First-principles data

gaseous CoCp(vtms) (name: (cyclopentadienyl)(vinyltrimethylsilane)cobalt) was studied in ωB97M-V//ωB97X-D3(BJ) (remark: spin-contaminated), where its change in the anion's energy on relaxing from the neutral's geometry equals -0.33 eV.

gaseous Ta(CH2SiMe3)Cl4 (name: tetrachloro(trimethylsilylmethyl)tantalum) was studied in ωB97M-V//ωB97X-D3(BJ), where its change in the anion's energy on relaxing from the neutral's geometry equals -0.28 eV.